an O vacancy near the interface of SiO2 on 4H-SiC(1-100), 4.4 Å into the amorphous SiO2 from interface 1, at a site bonded to 2 Si; HSE06 (remark: one site in one model); net spin moment, q = 0: 0.00 μB; shortest Si-Si distance across the vacancy in charge state 0: 2.44 Å